Calculated properties

crystal	space group	functional	result
Na2LaHgF8	P-1	r²SCAN	electron effective mass along an axis tilted 3 degrees from [1−10] 4.6 m0; effective mass of electrons at an angle of 14° to the crystallographic c axis 23 m0; electron effective mass along an axis tilted 21 degrees from [110] 37 m0
C$_{11}$H$_{14}$N$_3$O$_5$P	P-1, #2	r²SCAN+rVV10	electron effective mass in a direction tilted 10 degrees from the a axis 13 m0
NH$_4$AuWSe$_4$	I-4, #82	r²SCAN+rVV10	conduction-band effective mass parallel to the ab plane 1.9 m0; c-axis electron effective mass 3.1 m0
K$_2$SeI$_6$	I4/m, #87	r²SCAN+rVV10	conduction-band effective mass parallel to the ab plane 0.71 m0; c-axis electron effective mass 0.49 m0
C$_{22}$H$_{28}$Cd$_2$Cl$_2$N$_4$O$_6$	P-1, #2	r²SCAN+rVV10	m$_e$* at 17° from b 0.82 m0; electron effective mass in a direction tilted 16 degrees from the a axis 5.5 m0
V$_2$FeO$_6$	C2/c, #15	r²SCAN+U	effective mass of electrons at an angle of 20° to the crystallographic c axis 4.0 m0; CB effective mass m$_e$* at 20° from the a* direction 14 m0; electron effective mass m$_e$* along the b direction 30 m0
AlMgLa$_3$S$_7$	P6$_3$, #173	r²SCAN	conduction-band effective mass parallel to the ab plane 1.2 m0; c-axis electron effective mass 1.1 m0
Ag$_5$SrF$_8$	I-4m2, #119	r²SCAN	conduction-band effective mass parallel to the ab plane 2.8 m0; c-axis electron effective mass 14 m0